Simulation summary

According to transition-state theory on r2SCAN+rVV10 (no better than guessing on published processes), the initial uptake of HfCl4 after the inhibitor C6H6 (100 Pa; a layer with a one-molecule gap in each cell wherever it stays) on clean Ru(0001) compared with amorphous HfO2 with an OH density of 6.7 nm⁻² (precursor partial pressure 10 Pa) (remark: this method missed its lab check on sticking probabilities; first steps on ideal surfaces, not a film's selectivity; one patch of a glass that a learned potential made; this approach missed its lab check on selectivity; uptake on HfO2 may be too high; uptake on Ru(0001) may be too high) has a log10 of the Ru(0001)/HfO2 uptake rate ratio at 150 °C of 0.0 and a log10 of the Ru(0001)/HfO2 uptake rate ratio at 250 °C of 0.0.